DFT results

HSE06 + spin-orbit coupling gives electrons in Sr4BiSbO [I4mm] a Seebeck coefficient at 300 K (doping 1e+18 per cm³) of -335 μV/K, a Seebeck coefficient at 300 K (doping 1e+19 per cm³) of -155 μV/K and a Seebeck coefficient at 300 K (doping 1e+20 per cm³) of -52 μV/K.
HSE06 + spin-orbit coupling gives holes in AgHgPS₄ [Pc, No. 7] a Seebeck coefficient at 300 K (doping 1e+18 per cm³) of 500 μV/K, a Seebeck coefficient at 300 K (doping 1e+19 per cm³) of 306 μV/K, a Seebeck coefficient at 300 K (doping 1e+20 per cm³) of 143 μV/K and a Seebeck coefficient at 300 K (doping 1e+21 per cm³) of 33 μV/K.
HSE06 + spin-orbit coupling gives mobile electrons in Hg₂CdS₃ [Cmc2₁, No. 36] a Seebeck coefficient at 300 K (doping 1e+18 per cm³) of -208 μV/K and a Seebeck coefficient at 300 K (doping 1e+19 per cm³) of -69 μV/K.
r²SCAN + spin-orbit coupling gives holes in SrPdTeO₆ [P312, No. 149] a Seebeck coefficient at 300 K (doping 1e+18 per cm³) of 662 μV/K, a Seebeck coefficient at 300 K (doping 1e+19 per cm³) of 465 μV/K, a Seebeck coefficient at 300 K (doping 1e+20 per cm³) of 273 μV/K and a Seebeck coefficient at 300 K (doping 1e+21 per cm³) of 122 μV/K.
HSE06 + spin-orbit coupling gives mobile electrons in InTeBr [P2₁/c, No. 14] a Seebeck coefficient at 300 K (doping 1e+18 per cm³) of -503 μV/K, a Seebeck coefficient at 300 K (doping 1e+19 per cm³) of -307 μV/K, a Seebeck coefficient at 300 K (doping 1e+20 per cm³) of -129 μV/K and a Seebeck coefficient at 300 K (doping 1e+21 per cm³) of -31 μV/K.
r²SCAN + spin-orbit coupling predicts that electrons in MgZn2BeO4 [I-42m] has a Seebeck coefficient at 300 K (doping 1e+18 per cm³) of -349 μV/K, a Seebeck coefficient at 300 K (doping 1e+19 per cm³) of -165 μV/K and a Seebeck coefficient at 300 K (doping 1e+20 per cm³) of -47 μV/K.
r²SCAN + spin-orbit coupling predicts that mobile electrons in BaMgH₄ [Cmcm, No. 63] has a Seebeck coefficient at 300 K (doping 1e+18 per cm³) of -525 μV/K, a Seebeck coefficient at 300 K (doping 1e+19 per cm³) of -328 μV/K, a Seebeck coefficient at 300 K (doping 1e+20 per cm³) of -151 μV/K and a Seebeck coefficient at 300 K (doping 1e+21 per cm³) of -62 μV/K.
HSE06 + spin-orbit coupling predicts that mobile electrons in YBi₂O₄F [P4/mmm, No. 123] has a Seebeck coefficient at 300 K (doping 1e+18 per cm³) of -343 μV/K, a Seebeck coefficient at 300 K (doping 1e+19 per cm³) of -160 μV/K and a Seebeck coefficient at 300 K (doping 1e+20 per cm³) of -45 μV/K.
HSE predicts that electrons in TbCuPb [P63mc] has a Seebeck coefficient at 300 K (doping 1e+18 per cm³) of -11 μV/K, a Seebeck coefficient at 300 K (doping 1e+19 per cm³) of -11 μV/K, a Seebeck coefficient at 300 K (doping 1e+20 per cm³) of -11 μV/K and a Seebeck coefficient at 300 K (doping 1e+21 per cm³) of -11 μV/K.
HSE06 + spin-orbit coupling gives mobile electrons in BeCN₂ [I4̄2d, No. 122] a Seebeck coefficient at 300 K (doping 1e+18 per cm³) of -542 μV/K, a Seebeck coefficient at 300 K (doping 1e+19 per cm³) of -346 μV/K, a Seebeck coefficient at 300 K (doping 1e+20 per cm³) of -163 μV/K and a Seebeck coefficient at 300 K (doping 1e+21 per cm³) of -55 μV/K.
r²SCAN + spin-orbit coupling predicts that holes in AgMoO₃F [P2₁/m, No. 11] has a Seebeck coefficient at 300 K (doping 1e+18 per cm³) of 760 μV/K, a Seebeck coefficient at 300 K (doping 1e+19 per cm³) of 562 μV/K, a Seebeck coefficient at 300 K (doping 1e+20 per cm³) of 365 μV/K and a Seebeck coefficient at 300 K (doping 1e+21 per cm³) of 177 μV/K.
HSE gives holes in BiSb₇Te₁₂ [C2/m, No. 12] a Seebeck coefficient at 300 K (doping 1e+18 per cm³) of 257 μV/K, a Seebeck coefficient at 300 K (doping 1e+19 per cm³) of 140 μV/K, a Seebeck coefficient at 300 K (doping 1e+20 per cm³) of 114 μV/K and a Seebeck coefficient at 300 K (doping 1e+21 per cm³) of 28 μV/K.
r²SCAN + spin-orbit coupling predicts that holes in pyrochlore Sc₂Si₂O₇ has a Seebeck coefficient at 300 K (doping 1e+18 per cm³) of 766 μV/K, a Seebeck coefficient at 300 K (doping 1e+19 per cm³) of 567 μV/K, a Seebeck coefficient at 300 K (doping 1e+20 per cm³) of 370 μV/K and a Seebeck coefficient at 300 K (doping 1e+21 per cm³) of 178 μV/K.
r²SCAN + spin-orbit coupling gives electrons in hexagonal GeSb2Te4 [R-3m] (remark: The undoped crystal's own electrons and holes change the coefficient by 10 μV/K or more up to 10¹⁸ per cm³ at 300 K, up to 10¹⁹ at 600 K and up to 10²⁰ at 900 K, and the second set's often at heavier doping and lower temperature too. Those values, of which some even have their sign reversed, hang on the gap, and on giving electrons and holes the same relaxation time. r2SCAN usually makes a gap too narrow. HSE06 gives these bands a gap of 0.21 eV) a Seebeck coefficient at 300 K (doping 1e+18 per cm³) of -172 μV/K, a Seebeck coefficient at 300 K (doping 1e+19 per cm³) of -143 μV/K, a Seebeck coefficient at 300 K (doping 1e+20 per cm³) of -68 μV/K and a Seebeck coefficient at 300 K (doping 1e+21 per cm³) of -65 μV/K.
HSE06 + spin-orbit coupling predicts that mobile electrons in BTe [R3̄m, No. 166] has a Seebeck coefficient at 300 K (doping 1e+18 per cm³) of -534 μV/K, a Seebeck coefficient at 300 K (doping 1e+19 per cm³) of -344 μV/K, a Seebeck coefficient at 300 K (doping 1e+20 per cm³) of -198 μV/K and a Seebeck coefficient at 300 K (doping 1e+21 per cm³) of -74 μV/K.
r²SCAN + spin-orbit coupling predicts that mobile electrons in BeSiAsP [I2₁2₁2₁, No. 24] has a Seebeck coefficient at 300 K (doping 1e+18 per cm³) of -373 μV/K, a Seebeck coefficient at 300 K (doping 1e+19 per cm³) of -188 μV/K, a Seebeck coefficient at 300 K (doping 1e+20 per cm³) of -71 μV/K and a Seebeck coefficient at 300 K (doping 1e+21 per cm³) of -36 μV/K.